Computed values

crystal, space group, functional, result
GeNiO₆Y₂, "P2₁/c, #14", hybrid DFT (HSE06), "calculated smallest direct band-gap energy Eg,dir 5.00 eV"
CuMn₃Pd₄, "Fmmm, #69", DFT (r2SCAN), bulk modulus B 149 GPa
LiBC2O4F2, Cmcm, hybrid DFT (HSE06), calculated E_gap 5.6 eV
Al₃PtSi₂Zr₃, "P6̄2m, #189", DFT (r2SCAN), Zr 4d partial density of states at the Fermi level per eV per Zr atom 1.25; Pt 5d partial density of states at the Fermi level per eV per Pt atom 0.34; Al 3p partial density of states at the Fermi level per eV per Al atom 0.23; Si 3p partial density of states at the Fermi level per eV per Si atom 0.15